Calculated properties

compound; symmetry; case; method; remark; result
amorphous ternary oxide containing gallium and zinc in a mole ratio of 2 to 1; -; "Ga atom (bonded to 4 O; 3.34 Å from the defect) at an O vacancy holding one H (charge -1; as H on metal; the missing O was bonded to 2 Ga and 2 Zn; nearest metals Ga at 1.8 Å, Zn at 2.1 Å, Zn at 2.1 Å, Ga at 2.4 Å and Ga at 3.3 Å)"; LAK on r²SCAN geometries; "such values missed their lab check; a learned potential made the glass; metals trap two of the electrons; includes a lasting rearrangement of the glass"; gallium-71 quadrupolar coupling C_Q 22.0 MHz
Mo(110), with half a layer of O in threefold hollows (2×1); -; "C atom (bonded to H, 2 C and Hf; one of 10 alike) of intact adsorbed HfCp2Cl2, coverage 0.89 per nm²"; r²SCAN on r²SCAN+rVV10 geometries; the hole is probably overscreened in this small cell; "Bader atomic charge q(C) in the core-hole final state, hole charge counted -1.30 e; Bader electron gain ΔN of the adsorbate in response to core ionization (overestimates the transferred charge) 0.61"
AlN(10-10) (clean surface); -; "surface Al atom (bonded to 4 N; 0.1 Å above the adsorbate-free surface's top heavy atom) beside reacted F2 (split into 2 × F (on Al)), coverage 1.08 × 10¹⁴ cm⁻²"; r²SCAN ΔSCF on r²SCAN+rVV10 geometries; "its lab check passed, but had no case like this; its calibration, in a metal, may not carry over; other products may be lower"; BE(Al 2p3/2) relative to E_vac of the surface prior to adsorption (single-line experimental calibration) 78.34 eV
amorphous In-Ga-Zn oxide (In:Ga:Zn = 1:3:2); -; "O atom (bonded to 1 In, 1 Ga and 1 Zn; 3.26 Å from the defect) at interstitial H (charge +1; as a hydroxyl; nearest metals Zn at 2.3 Å, In at 2.6 Å, Ga at 2.8 Å, Zn at 2.9 Å and Ga at 2.9 Å)"; DFT-r2SCAN; "such values missed their lab check; a learned potential made the glass; includes a lasting rearrangement of the glass"; "NQCC C_Q for ¹⁷O 4.11 MHz; electric-field-gradient (EFG) asymmetry η 0.48"
hydroxylated (-111) face of monoclinic-phase HfO2 bearing 2.3 terminal and 2.3 bridging OH groups per square nanometer; -; "surface Hf atom (bonded to 6 O and H; 1.9 Å below the adsorbate-free surface's top heavy atom) beside intact adsorbed SiH3Cl, coverage 0.76 × 10¹⁴ cm⁻²"; r²SCAN ΔSCF on r²SCAN+rVV10 geometries; "its lab check passed, but had no case like this; partly dissociated, with a bond stretched by over 18%; at best metastable, as a reacted form is lower; less sure for a transition metal in a compound"; "binding energy offset of the hafnium 4f7/2 photoemission peak from the substrate's own peak 0.06 eV; initial-state contribution to the substrate-referenced hafnium 4f7/2 binding-energy shift -0.01 eV; ΔBE_final(Hf 4f7/2) vs. substrate peak 0.07 eV"
cubic Y2O3; Ia-3; N on O's site, net spin 1 μB at charge 0 and 0 μB at charge -1; DD-r²SCAN; "the host also self-traps holes; such values missed their lab check"; emission FWHM at 0 K for hole capture in charge state -1 0.54 eV
4H-carborundum; P63mc; La incorporated on the C sublattice, 4H, h-site C, charge +2, 1 unpaired electron, off-site relaxation of La, defect density 1e20 cm⁻³, without scattering by free carriers; r²SCAN + T-matrix and Boltzmann transport; "this method missed its lab check on dopants that give free carriers; the defect's scattering is probably a little low; leaves out scattering by the defect's spin or reorientation"; "300 K lattice thermal conductivity k_⊥c 119 W m-1 K-1; lattice thermal conductivity along the c axis at 300 K 107 W m-1 K-1"
hexagonal elemental ruthenium (Ru); P63/mmc; randomly placed Hf atoms on Ru sites, c = 3.1/100 per lattice site, no phonons, direction-averaged; r²SCAN + Kubo-Greenwood on PBEsol geometries; -; "ρ_res 13.3 micro-ohm cm; ρ_res/c (c = defect concentration) 4.3 μΩ cm per % of sites"
Ag in place of one N atom in the top plane of the TiN(100) surface; -; Ag relaxes off the site; r²SCAN+rVV10 on rescaled rev-vdW-DF2 geometries; the same calculation in rev-vdW-DF2 missed its lab check on pure metals; "E_f(Ag_N) with μ_Ag from bulk Ag and μ_N = E(NH3, g) − 3/2 E(H2) 2.70 eV; solute segregation energy (zero at the corresponding site 4.3 Å deep, negative where this site is more stable) -5.89 eV"
oxygen vacancy in amorphous indium–gallium–magnesium oxide (In:Ga:Mg atomic ratio 1:1:1); -; mean over 4 sites with 1 In + 1 Ga + 1 Mg around the O site, Fermi level at the conduction band minimum, against ½O2; DFT-HSE06; "a learned potential made the glass; not checked against measurements; at some sites another trap is over 1 eV lower"; ΔE_f (charge 0) 3.84 eV
clean Ta(110); -; ordered monolayer of the carboxylic acid C13H10O2 (R-COOH → RCOO* + ½ H2, R = biphenyl-4-yl), 5.21 molecules/nm², 2 per cell; r²SCAN+rVV10 on rev-vdW-DF2 geometries; not checked against measurements; Φ_bare 5.02 eV
clean Cu(111); -; "surface Cu atom (bonded to H and 9 Cu; level with the adsorbate-free surface's top heavy atom; one of 2 alike) beside the adsorbed product of the step NH2* → NH* + H* (earlier: NH2 is adsorbed alone), coverage 1.14 × 10¹⁴ cm⁻²"; r²SCAN ΔSCF on r²SCAN+rVV10 geometries; the product may have lower forms; "Cu 2p3/2 core-level binding energy relative to E_F (calibrated against one experimental peak) 932.70 eV; binding energy offset of the copper 2p3/2 photoemission peak from the substrate's own peak -0.10 eV; initial-state contribution to the substrate-referenced copper 2p3/2 binding-energy shift -0.12 eV; ΔBE_final(Cu 2p3/2) vs. substrate peak 0.02 eV"